| crystal | system | theory | remark | result |
|---|---|---|---|---|
| gaseous AsOI | name: iodooxoarsenic | PBE0-D3(BJ)//ωB97X-D3(BJ) | not checked against measurements | VIE 9.88 eV; ionization energy (adiabatic) 9.55 eV; EA_ad 2.03 eV |
| amorphous indium gallium zinc oxide with an atomic ratio of In:Ga:Zn = 1:2:1 | 18 Zn atoms, defect-free, melt-quenched sample 2 | HSE06 on r²SCAN geometries | such values missed their lab check; a learned potential made the glass | mean absolute ⁶⁷Zn quadrupolar coupling constant C_Q over all sites 22.1 MHz; mean absolute value of C_Q (e²qQ/h) for ⁶⁷Zn in the 11 ZnO4 polyhedra 20.4 MHz; mean absolute value of C_Q (e²qQ/h) for ⁶⁷Zn in the 7 ZnO5 polyhedra 24.9 MHz |
| an adatom of S on free-standing monolayer MoS2 (2H) under 4% biaxial tension | - | rev-vdW-DF2 | not checked against measurements | binding energy of the free neutral atom to the sheet (positive if bound) 2.18 eV |
| SiH(NMe2)3 adsorbed on bare AlN(10-10) | coverage 1.08 per nm², reacted: split into SiC4H13N2 (on Al and N) and C2H6N (on Al), 1 Si-N bond opened | ωB97M-V//r²SCAN+rVV10 | not checked against measurements; other products may be lower | reactive adsorption energy E$_{ads}$ vs. gas-phase adsorbate (more negative = stronger binding) -4.39 eV |